Calculated properties

r2SCAN+rVV10 run on TiNiSn(100) (F-43m) on top of MgSe(100) (Fm-3m) finished: work of separation W_sep = 1.17 J/m², minimum interfacial distance = 2.45 Å, potential step due to the interface dipole = 0.813 eV
r2SCAN+rVV10 run on RbSmO2(10-14) (R-3m) on top of Ge(111) (Fd-3m), coincidence cell 2 finished: work of separation W_sep = 0.929 J/m², minimum interfacial distance = 1.84 Å, potential step due to the interface dipole = -2.63 eV
r2SCAN+rVV10 run on Pnma LaGaO3(100) on Cmce BaSiN2(010) finished: work of separation W_sep = 0.659 J/m², minimum interfacial distance = 2.69 Å, potential step due to the interface dipole = 1.38 eV
r2SCAN+rVV10 run on Ni2B(101) (I4/mcm) on top of Au(111) (Fm-3m) finished: work of separation W_sep = 3.04 J/m², minimum interfacial distance = 2.19 Å, contact potential difference Φ(film) − Φ(substrate) = -0.317 eV
r2SCAN+rVV10 run on Fm-3m Al(110) on Pm-3m RuAl(110), fit 3 finished: work of separation W_sep = 3.63 J/m², minimum interfacial distance = 2.43 Å, contact potential difference Φ(film) − Φ(substrate) = -0.627 eV
r2SCAN+rVV10 run on LaZn5(11-21) (P6/mmm) on top of TaB(010) (Cmcm) finished: work of separation W_sep = 3.72 J/m², minimum interfacial distance = 2.28 Å, contact potential difference Φ(film) − Φ(substrate) = -0.526 eV
r2SCAN+rVV10 run on MoP(10-11) (P-6m2) on top of V2C(010) (Pbcn) finished: work of separation W_sep = 4.27 J/m², minimum interfacial distance = 1.92 Å, contact potential difference Φ(film) − Φ(substrate) = 0.978 eV
r2SCAN+rVV10 run on Ti9Se2(010) (Pbam) on top of TiSi2(010) (Fddd), coincidence cell 2 finished: work of separation W_sep = 2.32 J/m², minimum interfacial distance = 2.49 Å, contact potential difference Φ(film) − Φ(substrate) = -0.301 eV